Simulation summary

r2SCAN meta-GGA predicts that LaRhPtAs2 (space group P4/nmm) has a main component Vzz of the EFG tensor at La of 0.91 ×10²¹ V/m², an EFG asymmetry (La) of 0.00, an absolute value of the nuclear quadrupole coupling constant of lanthanum of 4.51 MHz, a highest nuclear quadrupole resonance frequency of lanthanum of 0.967 MHz, a main component Vzz of the EFG tensor at Rh of -6.91 ×10²¹ V/m² and an EFG asymmetry (Rh) of 0.00.

r2SCAN meta-GGA predicts that AuZnGa (space group F4̄3m) has an avg. Bader charge (Au) of -1.09 e, an avg. Bader charge (Zn) of 0.52 e and an avg. Bader charge (Ga) of 0.57 e.

r²SCAN+rVV10 gives CsGdPo₂ (space group R3̄m) an electron band mass of 0.61 m_0.

r²SCAN+U predicts that Mn2Am2O7 (space group Fd-3m) has a small-sphere absorption in water over the 400–700 nm range of 10 μm²/μm³ and a small-sphere absorption in water over the 700–1350 nm range of 16 μm²/μm³.